Calculated properties

We ran hybrid DFT (HSE06) on a magnesium dopant on an actinium site (Mg_Ac) in trigonal TmAcWO6 (No. 149) (remark: 4f levels left out) and found that its transition level above valence band (0/-1) is 0.94 eV and its transition level below conduction band (0/-1) is 3.74 eV.
When interstitial Te in BaGeTeO6 (P-6c2) is calculated with hybrid DFT (HSE06), the transition level above valence band (+4/+3) is 0.87 eV, the transition level below conduction band (+4/+3) is 4.08 eV, the transition level above valence band (+3/+2) is 1.19 eV, the transition level below conduction band (+3/+2) is 3.75 eV, the transition level above valence band (+2/+1) is 3.03 eV and the transition level below conduction band (+2/+1) is 1.91 eV.